Computed values

When palladium replacing silicon in 3C-silicon carbide [F-43m] (charge +2, no free-carrier scattering) is calculated with PBEsol (partly with r²SCAN force constants) + T-matrix and Boltzmann transport (remark: the same calculation in r2SCAN missed its lab check on dopants that give free carriers; the defect's scattering is probably a little low; may not be converged in the phonon mesh; from a small supercell, whose images affect the defect strongly), the defect concentration n_d that lowers κ_L by 10% at 300 K is 1.7e+18 cm⁻³ and the defect concentration n_d that lowers κ_L by 50% at 300 K is 5e+19 cm⁻³. When a vacancy on the O sublattice of indium gallium zinc oxide [R3m] (ordered model, (1 Ga + 3 In)-coordinated O site, charge +2, no free-carrier scattering, averaged over directions) is calculated with PBEsol (partly with r²SCAN force constants) + T-matrix and Boltzmann transport (remark: the same calculation in r2SCAN missed its lab check on dopants that give free carriers; the defect's scattering is probably a little low; the real, disordered material conducts heat much less well; a lower structure may have been missed; this charge state may not be the stable one), the defect concentration n_d that lowers κ_L by 10% at 300 K is 5.1e+19 cm⁻³. We ran r²SCAN + T-matrix and Boltzmann transport on a substitutional bismuth atom in cubic diamond (carbon) (charge +1, no free-carrier scattering) (remark: this method missed its lab check on dopants that give free carriers) and found that its defect concentration n_d that lowers κ_L by 10% at 300 K is 1e+18 cm⁻³ and its defect concentration n_d that lowers κ_L by 50% at 300 K is 1.5e+19 cm⁻³. When phosphorus replacing aluminum in B3 aluminum arsenide (neutral) is calculated with HSE06 (partly with r²SCAN force constants) + T-matrix and Boltzmann transport (remark: the same calculation in r2SCAN missed its lab check; from a small supercell, whose images affect the defect strongly; the force constants are rough), the defect concentration n_d that lowers κ_L by 10% at 300 K is 1.1e+18 cm⁻³ and the defect concentration n_d that lowers κ_L by 50% at 300 K is 2.1e+19 cm⁻³. We ran r²SCAN + T-matrix and Boltzmann transport on boron replacing aluminum in zincblende aluminum phosphide [F-43m] (neutral) (remark: this method missed its lab check) and found that its defect concentration n_d that lowers κ_L by 10% at 300 K is 1.5e+19 cm⁻³ and its defect concentration n_d that lowers κ_L by 50% at 300 K is 2.7e+20 cm⁻³. When manganese replacing aluminum in α-alumina [R-3c] (charge +1, 3 unpaired electrons, no free-carrier scattering, averaged over directions) is calculated with PBEsol (partly with r²SCAN force constants) + T-matrix and Boltzmann transport (remark: the same calculation in r2SCAN missed its lab check on dopants that give free carriers; the defect's scattering is probably a little low; leaves out scattering by the defect's spin or reorientation), the defect concentration n_d that lowers κ_L by 10% at 300 K is 1.3e+20 cm⁻³. When Ti on Hf's site in monoclinic HfO2 [P21/c] (neutral, averaged over directions) is calculated with r²SCAN + T-matrix and Boltzmann transport (remark: this method missed its lab check; the host's anharmonic force constants fit less well than usual), the defect concentration n_d that lowers κ_L by 10% at 300 K is 1.6e+20 cm⁻³. We ran HSE06 (partly with r²SCAN force constants) + T-matrix and Boltzmann transport on selenium replacing germanium in zincblende Ge0.5Si0.5 (ordered model, charge +1, 1 unpaired electron, no free-carrier scattering) (remark: the same calculation in r2SCAN missed its lab check on dopants that give free carriers; leaves out scattering by the defect's spin or reorientation; from a small supercell, whose images affect the defect strongly; the real, disordered material conducts heat much less well) and found that its defect concentration n_d that lowers κ_L by 10% at 300 K is 1.6e+18 cm⁻³ and its defect concentration n_d that lowers κ_L by 50% at 300 K is 3.1e+19 cm⁻³. When oxygen replacing arsenic in cubic gallium arsenide (neutral, 1 unpaired electron, O relaxed off the site) is calculated with HSE06 (partly with r²SCAN force constants) + T-matrix and Boltzmann transport (remark: the same calculation in r2SCAN missed its lab check; leaves out scattering by the defect's spin or reorientation), the defect concentration n_d that lowers κ_L by 10% at 300 K is 5.5e+18 cm⁻³ and the defect concentration n_d that lowers κ_L by 50% at 300 K is 8.8e+19 cm⁻³. When indium replacing boron in cubic boron nitride (neutral) is calculated with HSE06 (partly with r²SCAN force constants) + T-matrix and Boltzmann transport (remark: the same calculation in r2SCAN missed its lab check; from a small supercell, whose images affect the defect strongly), the defect concentration n_d that lowers κ_L by 10% at 300 K is 2.5e+18 cm⁻³ and the defect concentration n_d that lowers κ_L by 50% at 300 K is 4.6e+19 cm⁻³. When Au on Al's site in wurtzite AlN [P63mc] (charge -2, no free-carrier scattering, averaged over directions) is calculated with r²SCAN + T-matrix and Boltzmann transport (remark: this method missed its lab check on dopants that give free carriers; the defect's scattering is probably a little low; may not be converged in the phonon mesh; rough, as an atom is too loosely held to be harmonic), the defect concentration n_d that lowers κ_L by 10% at 300 K is 2.8e+18 cm⁻³ and the defect concentration n_d that lowers κ_L by 50% at 300 K is 4.9e+19 cm⁻³. We ran r²SCAN + T-matrix and Boltzmann transport on Sn on Ga's site in beta-Ga2O3 [C2/m] (octahedral Ga site, charge +1, no free-carrier scattering, averaged over directions) (remark: this method missed its lab check on dopants that give free carriers; the defect's scattering is probably a little low) and found that its defect concentration n_d that lowers κ_L by 10% at 300 K is 1.8e+20 cm⁻³. When interstitial As in MgO [Fm-3m] (charge +3, no free-carrier scattering) is calculated with HSE06 (partly with r²SCAN force constants) + T-matrix and Boltzmann transport (remark: the same calculation in r2SCAN missed its lab check on dopants that give free carriers; the defect's scattering is probably a little low), the defect concentration n_d that lowers κ_L by 10% at 300 K is 9.5e+18 cm⁻³ and the defect concentration n_d that lowers κ_L by 50% at 300 K is 1.2e+20 cm⁻³. We ran PBEsol (partly with r²SCAN force constants) + T-matrix and Boltzmann transport on tin replacing phosphorus in zincblende indium phosphide (charge -1, no free-carrier scattering) (remark: the same calculation in r2SCAN missed its lab check on dopants that give free carriers; the defect's scattering is probably a little low) and found that its defect concentration n_d that lowers κ_L by 10% at 300 K is 1.7e+18 cm⁻³ and its defect concentration n_d that lowers κ_L by 50% at 300 K is 4.7e+19 cm⁻³. When a substitutional chromium atom in diamond cubic silicon [Fd-3m] (neutral, 2 unpaired electrons) is calculated with r²SCAN + T-matrix and Boltzmann transport (remark: this method missed its lab check; leaves out scattering by the defect's spin or reorientation), the defect concentration n_d that lowers κ_L by 10% at 300 K is 5.4e+18 cm⁻³ and the defect concentration n_d that lowers κ_L by 50% at 300 K is 1.1e+20 cm⁻³. We ran PBEsol (partly with r²SCAN force constants) + T-matrix and Boltzmann transport on chlorine replacing phosphorus in zincblende gallium phosphide (charge +2, no free-carrier scattering) (remark: the same calculation in r2SCAN missed its lab check on dopants that give free carriers; the defect's scattering is probably a little low) and found that its defect concentration n_d that lowers κ_L by 10% at 300 K is 1.9e+18 cm⁻³ and its defect concentration n_d that lowers κ_L by 50% at 300 K is 4e+19 cm⁻³.